Calculated properties

## Li2Cu3Ni3 in Fmmm
PBEsol results
remark: doubtful: the cell and its end members may not have kept one structure
mixing energy relative to LiCu3 and LiNi3 in the Pm-3m structure: 6.480 meV per atom